Calculated properties

According to RPBE, the (11-22) surface of CsZnBi in P-6m2 has a surface energy γ of 0.15 J/m2.